* threefold-coordinated Si atom with one dangling bond and three C neighbours, near the interface between SiO<sub>2</sub> and 4H-SiC(11-20), 0.8 Å into the 4H-SiC from interface 1, total charge 0, reaction: Si-H + H′2 → Si-H′ + HH′: HSE06 (remark: one path at one site in one model; an end point may not be fully relaxed; this method missed its lab check) forward activation energy 2.60 eV
* Si3≡Si• dangling bond near the HfSiO<sub>4</sub>/Si(001) interface, 0.5 Å into the Si from interface 2, the lower (001) face of Si against HfSiO4, total charge 0, reaction: Si-H + H′2 → Si-H′ + HH′: r2SCAN (remark: one path at one site in one model; the same calculation in HSE06 missed its lab check) forward activation energy 2.44 eV, E<sub>TS</sub> − E<sub>FS</sub> 2.45 eV, energy difference between final and initial states, E<sub>f</sub> − E<sub>i</sub> -0.02 eV
* ordinary bond between two Ge atoms near the GeO<sub>2</sub>/Ge(001) boundary in model 2, 0.0 Å into the Ge from interface 1, total charge 0, reaction: Ge-Ge + H2 → Ge-H + H-Ge: r2SCAN+rVV10 (remark: one path at one site in one model; not checked against measurements) forward activation energy 2.13 eV, E<sub>TS</sub> − E<sub>FS</sub> 1.58 eV, energy difference between final and initial states, E<sub>f</sub> − E<sub>i</sub> 0.55 eV
* SiO<sub>2</sub> on a Si(001) substrate (model #3), Si dangling bond (backed by three Si, a centre of the Pb family) near the interface, 0.9 Å into the Si from interface 1, total charge 0, reaction: Si-H + H′2 → Si-H′ + HH′: RPBE (remark: one path at one site in one model; the same calculation in HSE06 missed its lab check) forward activation energy 2.48 eV, E<sub>TS</sub> − E<sub>FS</sub> 2.30 eV, energy difference between final and initial states, E<sub>f</sub> − E<sub>i</sub> 0.18 eV